First-principles data

Within r2SCAN, Pd at the Σ5 (310)[001] symmetric tilt grain boundary in bcc Mo (most stable interstitial site, one solute atom per 0.78 nm²) (remark: this method missed its lab check) is found to have a segregation energy ΔE_seg from a bulk Mo substitutional site (negative if bound) of 0.89 eV.